DFT results

Crystal, System, Theory, Remark, Work function of the uncoated surface [eV]
bare Mo(110), "ordered monolayer of the carboxylic acid C13H26O2 (R-COOH → RCOO* + ½ H2, R = dodecyl), 3.58 molecules per nm², 1 per cell", r2SCAN+rVV10 on rev-vdW-DF2 geometries, not checked against measurements, 4.76
bare Cu(111), "ordered monolayer of the thiol C11H25NS (R-SH → RS* + ½ H2, R = 11-aminoundecyl), 3.64 molecules per nm², 1 per cell", rev-vdW-DF2, not checked against measurements, 5.07
clean Ru(0001), "ordered monolayer of the phosphonic acid C8H19O3P (R-PO(OH)2 → RPO3H* + ½ H2, R = octyl), packing density 4.54 molecules/nm², 2 per supercell", optB88-vdW on rev-vdW-DF2 geometries, not checked against measurements; noisy by about 0.05 eV, 5.32